First-principles data

Within r²SCAN+rVV10, bilayer HfTeS4 (remark: this method failed a lab check: work of separation) is found to have a work of separation of 0.255 J/m^2.
ScAlN2(110) [wurtzite (10-10)]/RbLaO2(0001) was studied in r²SCAN+rVV10, where its work of separation equals 0.36 J/m^2, its minimum atom–atom distance between film and substrate equals 2.91 Å and its dipole potential step across the interface equals 0.51 eV.
Zr2N2S(0001)/ZnO(10-10) was studied in r²SCAN+rVV10, where its work of separation equals 1.56 J/m^2, its minimum atom–atom distance between film and substrate equals 2.07 Å and its dipole potential step across the interface equals 0.23 eV.
Ti2O(0001)/rhombohedral Ga2O3(0001) was studied in r²SCAN+rVV10 (remark: this method failed a lab check: work of separation), where its work of separation equals 2.70 J/m^2.
Within r²SCAN+rVV10, BaZnOS(011)/KDyS2(0001) is found to have a work of separation of 0.81 J/m^2, a minimum atom–atom distance between film and substrate of 2.59 Å and a dipole potential step across the interface of 2.05 eV.
Within r²SCAN+rVV10, CuPd(110) on VN(001) (rock salt structure) is found to have a work of separation of 2.06 J/m^2, a work of adhesion (limited to the metal's work of cohesion) of 2.06 J/m^2, an equilibrium wetting angle θeq of 87 deg and an interfacial separation of 2.21 Å.
Within r²SCAN+rVV10, RbNdSe2(10-14)/CdSnAs2(110) is found to have a work of separation of 0.54 J/m^2, a minimum atom–atom distance between film and substrate of 2.68 Å and a dipole potential step across the interface of -1.07 eV.
RbF(100)/Bi2Te3(0001) was studied in r²SCAN+rVV10, where its work of separation equals 0.20 J/m^2, its minimum atom–atom distance between film and substrate equals 3.45 Å and its dipole potential step across the interface equals -0.24 eV.